CuFrO2 (space group Cmcm, No. 63) by r²SCAN → minimum Cu–O interatomic distance 1.82 angstrom, minimum Fr–O interatomic distance 3.01 angstrom
InP3Rb6S14 (space group C2/c, No. 15) by r2SCAN+rVV10 → energy separation ΔE to the next valence band 0.05 eV
F4In2Mg (space group I4/mmm, No. 139) by r2SCAN shifted to the HSE06 gap → long-wavelength limit of the optical refractive index n_∞ 2.01, high-frequency dielectric constant 4.04, index of refraction n for 589 nm light 2.14, long-wavelength Δn 0.049, Δn(589 nm) 0.069, Abbe coefficient 9.9
AlMoO6Sc2 (space group R3, No. 146) by r2SCAN+U → formation enthalpy -3.25 eV atom⁻¹
FeCo6Ni (space group Amm2) by r²SCAN → bare plasma frequency ω_pl 6.18 eV, √⟨v_F²⟩ 4.49 ×10⁵ m/s, interconnect figure of merit ρλ 9.01 ×10⁻¹⁶ Ω m², lowest Drude plasma frequency 6.14 eV, ħω_p (max) 6.22 eV, ρλ product along the best axis 8.12 ×10⁻¹⁶ Ω m²
Sc6MgHf (space group P4/mmm) by r²SCAN → saturation magnetic polarisation J_s 0.087 T, degree of spin polarisation at the Fermi energy 11 %
In3Pt2Sr3 (space group C2/m, No. 12) by r²SCAN → volume-specific absorption cross-section σ_abs/V of a small sphere in H₂O (400–700 nm) 31 μm²/μm³, volume-specific absorption cross-section σ_abs/V of a small sphere in H₂O (700–1350 nm) 5.6 μm²/μm³
Ruddlesden–Popper Br7Cs3Pb2 by r2SCAN+rVV10 → in-plane electron effective mass m*_ab 0.22 m_0, conduction-band effective mass along c 9.0 m_0
Ba12Ca6Sr (space group R-3, No. 148) by r²SCAN → average Bader charge of Ba 0.36 e, average Bader charge of Ca -0.63 e
TaNiPt (space group Ama2) by r²SCAN → average Bader charge of Ta 1.58 e, average Bader charge of Ni -0.37 e, average Bader charge of Pt -1.21 e
Al2CuGaHf3Rh2 (space group Amm2, No. 38) by r²SCAN → R at λ = 450 nm 54 %, R at λ = 550 nm 55 %, R at λ = 633 nm 56 %, R at λ = 650 nm 57 %
Y4InGa3 (space group Pmm2) by r²SCAN → N(E_F) 0.55 per eV per atom
CrMgN4Sr2 (space group Pmmn, No. 59) by HSE06 → calculated band gap E_g 1.97 eV
cubic F6Mo by r2SCAN+rVV10 → density of states effective mass for electrons 41 m_0, conduction-band effective DOS at 300 K 6.5e+21 cm^-3, energy distance from the lowest conduction band to the next 0.00 eV, effective hole mass 16 m_0, m_h* (DOS) 32 m_0, N_V (300 K) 4.5e+21 cm^-3
CoPt5 (space group Cmmm, No. 65) by r²SCAN → saturation magnetic polarisation J_s 0.47 T, degree of spin polarisation at the Fermi energy -4 %
InLa2Mg (space group P4/mmm, No. 123) by r²SCAN → bare plasma frequency ω_pl 2.84 eV, √⟨v_F²⟩ 3.42 ×10⁵ m/s, interconnect figure of merit ρλ 21.9 ×10⁻¹⁶ Ω m², lowest Drude plasma frequency 2.72 eV, ħω_p (max) 3.06 eV, ρλ product along the best axis 19.9 ×10⁻¹⁶ Ω m²